DFT results

Calculations on a (110)-oriented surface of tetragonal Ag3 Hf1 Pd2 (#123) with DFT (PBEsol) yield an electron work function of 4.55 eV.

Calculations on beta-Li₃TaO₄ (#15) with r2SCAN meta-GGA yield a mass density of 5.93 g/cm^3, a formation energy with respect to competing phases of -26 meV atom⁻¹ and an atomisation energy per atom of 5.72 eV atom⁻¹.

Experimentally, Ag1 S2 Sb1 (miargyrite, C2/c) has a size of the birefringence of 0.45 (at 589 nm). Calculations on monoclinic Ag1 S2 Sb1 (#8) with HSE06, of the electrons alone, at long wavelengths yield a refractive index anisotropy (Δn) of 0.468 and an optical index n of 3.046.

Calculations on orthorhombic Cs1 Hf1 N1 O1 (#61) (temperature: 300) with Boltzmann equation in PET-MAD, on a structure that the potential relaxed and DFT didn't yield a coherence (tunnelling) conductivity normalised to total κL at 300 K (BTE, MLIP force constants) of 57.67 %, a fraction of the scattering of heat-carrying phonons arising from four-phonon (4ph) processes at 300 K in a Boltzmann transport calculation with a machine learning interatomic potential (MLIP) of 27.3 %, a mean free path above which phonons carry half of the heat at 300 K (Boltzmann transport, machine-learned potential) of 1.4 nm, a BTE-calculated a-axis lattice thermal conductivity κL at T = 300 K using a machine learning potential (MLP) of 1.10 W/(m·K), a phononic thermal conductivity κph parallel to the crystallographic b axis at 300 K from the BTE with a machine learning potential (MLP) of 0.80 W/(m·K) and a κL,c(300 K) from MLIP + phonon BTE of 0.94 W/(m·K).